formula  symmetry  method  shortest Al–X distance (X in the first shell) [angstrom]  maximum distance from Al to its first-shell neighbors [angstrom]
Al2Te3  Cc  r2SCAN  2.551  2.689
InAl6Sb3As4  C2/m  r2SCAN  2.555  3.015
Ag2Al2Se3Te  No. 5  r2SCAN  2.404  2.608
SrAl4O7 (strontium dialuminate)  No. 15  r2SCAN  1.723  1.810
GaAl3As3Sb  No. 8  HSE06  2.460  2.644
Pd4InGaAl4  C2/m  r2SCAN  2.491  3.137
Ag2Cu3Al2  No. 12  r2SCAN  2.534  2.965
In2GaAlP4  No. 6  HSE06  2.356  2.429
In3AlNP3  No. 8  r2SCAN  2.127  2.467
CuAl2Se3I  No. 8  r2SCAN  2.391  2.527
AlBN2  No. 8  rev-vdW-DF2  1.865  2.126